Calculated properties

crystal; space group; functional; formation energy [eV/atom]
Cu10KY; P6/mmm; GGA-PBEsol; 0.05